Computed values

Compound & Space group & System & Functional & Remark & Substitution energy [eV] \\
\hline
NbNiAl2 & I-4m2 & Si substituting for Al (site 2 of 2), 1 in 18 & r²SCAN & - & -0.16 \\
NbMoSe2Te2 & P-6m2 & arsenic-on-tellurium substitution (As_Te), 1 in 8 & PBE+D3(BJ) & - & 0.48 \\
RbNaH2O2 & Pm & nitrogen-on-oxygen substitution (N_O) (5-fold site), under +1% of biaxial strain in the (001) plane (on the ordered crystal's own axes), 1 in 12 & r²SCAN & doubtful: it includes the strain energy of another functional's geometry & 4.67 \\
Co2ZrGa Heusler alloy & - & aluminum-on-gallium substitution (Al_Ga), 1 in 8 & PET-OMat-S (machine-learned potential) & - & -0.34 \\
Zn2SiO4-II & - & gallium-on-silicon substitution (Ga_Si), 1 in 4 & PET-OMat-S (machine-learned potential) & - & 4.83 \\
Heusler VMn2Al & Fm-3m & Ga substituting for Al, 1 in 8 & GGA-PBE & doubtful & 0.34 \\
WMoTe4 & P21/m & bismuth-on-tungsten substitution (Bi_W), 1 in 4 & r²SCAN & doubtful: it includes the strain energy of another functional's geometry & 2.32 \\
Zr2InC MAX phase & - & chlorine-on-carbon substitution (Cl_C), 1 in 8 & GGA-PBEsol & - & 0.97 \\
ZnGa2Se4 & I-4 & In substituting for Zn, under +3% of biaxial strain in the (001) plane, 1 in 5 & MACE-MPA-0 (machine-learned potential) & - & 0.26 \\
CuAlCr4S8 & I-4m2 & cobalt-on-chromium substitution (Co_Cr), 1 in 8 & GGA-PBE & - & 1.05 \\
Ga3AsSb2 & I-4m2 & Sn substituting for As, 1 in 5 & GGA-PBEsol & - & 0.82 \\
zinc blende MgSe & - & gold-on-magnesium substitution (Au_Mg), 1 in 27 & GGA-PBEsol & - & 3.68 \\
InGaSe2 & P3m1 & iron-on-gallium substitution (Fe_Ga) (site 1 of 2), 1 in 8 & PET-OMat-S+D3(BJ) (machine-learned potential) & - & 1.65 \\
CsCl-type LiPd & Pm-3m & Ni substituting for Pd, 1 in 16 & GGA-PBEsol & - & 1.19 \\
SnSi4C5 & P3m1 & bismuth-on-tin substitution (Bi_Sn), 1 in 4 & GGA-PBE & doubtful: it includes the strain energy of another functional's geometry & 2.93 \\
Nb3B2 & P4/mbm & oxygen-on-boron substitution (O_B), 1 in 12 & LDA & - & -0.85 \\
GeSb2SeTe3 & R3m & As substituting for Se, under -1.5% of biaxial strain in the (0001) plane (on the ordered crystal's own axes), 1 in 4 & rVV10 & - & 0.43 \\
TaW5Mo2 & Pm & iron-on-tungsten substitution (Fe_W) (next to 2 Mo and 6 W), 1 in 20 & GGA-PBEsol & - & 0.88 \\
WTiSiGe & Pmm2 & niobium-on-tungsten substitution (Nb_W), 1 in 8 & r²SCAN & - & -0.82 \\
GeSi2 & P-3m1 & As substituting for Si (next to 1 Ge and 3 Si), under -1.2% of biaxial strain in the (0001) plane ({111} on the underlying cubic axes), 1 in 36 & LDA & doubtful: it includes the strain energy of another functional's geometry & 0.43 \\
Si3CGe2 & P3m1 & phosphorus-on-carbon substitution (P_C), under +2.25% of biaxial strain in the (0001) plane (on the ordered crystal's own axes), 1 in 4 & GGA-PBEsol & - & -2.73 \\
TaNbC2 & P-3m1 & Hf substituting for Nb, 1 in 8 & GGA-PBE & - & -0.51 \\
GeSi7 & P-42m & arsenic-on-germanium substitution (As_Ge), under -2.25% of biaxial strain in the (001) plane, 1 in 4 & GGA-PBE & doubtful: it includes the strain energy of another functional's geometry & 0.28 \\
Ga3AlSb4 & P3m1 & arsenic-on-antimony substitution (As_Sb) (site 1 of 4), 1 in 16 & r²SCAN & - & -0.21 \\
CdZn2O3 & P3m1 & lanthanum-on-cadmium substitution (La_Cd), 1 in 4 & GGA-PBEsol & doubtful: it includes the strain energy of another functional's geometry & -4.36 \\
Cs2LiCl3 & P21/m & tellurium-on-chlorine substitution (Te_Cl) (7-fold site), 1 in 12 & LDA & doubtful: it includes the strain energy of another functional's geometry & 4.15 \\
GaInN2 & R-3m & magnesium-on-indium substitution (Mg_In), 1 in 7 & LDA & doubtful: it includes the strain energy of another functional's geometry & -1.65 \\
SiGe & P1 & aluminum-on-silicon substitution (Al_Si) (site 3 of 4), 1 in 16 & GGA-PBE & - & 0.60 \\
SrIn2As2 & P63/mmc & lead-on-arsenic substitution (Pb_As), 1 in 12 & GGA-PBEsol & doubtful & 1.77 \\
W4MoN5 & P-6m2 & oxygen-on-nitrogen substitution (O_N) (site 1 of 3), 1 in 20 & GGA-PBEsol & doubtful & 0.05 \\
CsCl-type LiHg & Pm-3m & lead-on-mercury substitution (Pb_Hg), 1 in 16 & GGA-PBEsol & - & 0.29 \\
SnSi2CGe2 & P1 & Bi substituting for Sn (next to 2 C and 2 Ge), 1 in 6 & LAK & doubtful: it includes the strain energy of another functional's geometry & 0.22 \\